Simulation summary

Crystal & Space group & Theory & Remark & ΔH$_{mix}$ relative to InGaAs$_2$ (P3m1) and AlGaAs$_2$ (P3m1) [meV per atom] \\
\hline
AlIn3Ga4As8 & P3m1 & DFT-r2SCAN & doubtful: it includes the strain energy of another functional's geometry & 0.056 \\